First-principles data

low-density amorphous InGaZnO<sub>4</sub> (5.53 g/cm³), O atom (neighbours Ga at 1.88 Å (which has 4 O), Ga at 1.91 Å (4 O), Zn at 2.06 Å (4 O), Zn at 2.40 Å (4 O); 2.29 Å from the defect) at an O vacancy (charge 0; the missing O was bonded to 1 In, 1 Ga and 1 Zn; nearest metals Zn at 2.2 Å, In at 2.2 Å, Ga at 2.6 Å, Zn at 3.2 Å and Zn at 3.3 Å) by LAK on r2SCAN geometries (remark: such values missed their lab check; a learned potential made the glass; it may ionize in a larger cell) -> ¹⁷O C_Q 2.50 MHz, asymmetry parameter η of the electric field gradient tensor 0.15